Calculated properties

PET-OMat-S (machine-learned potential) gives Zr2TaC3 (P-3m1) a lowest optical phonon frequency at Γ (imaginary shown as negative) of 116.2 cm-1.
HISS predicts that tetragonal ScCuAl2 (P4/mmm) has a B0 of 93 GPa.
GGA-PBEsol gives L12 Ni3Fe (Pm-3m) a lowest optical phonon frequency at Γ (imaginary shown as negative) of 211.4 cm-1.
GGA-PBEsol gives TiCo4Al3 (I4/mmm) a lowest optical phonon frequency at Γ (imaginary shown as negative) of 204.3 cm-1.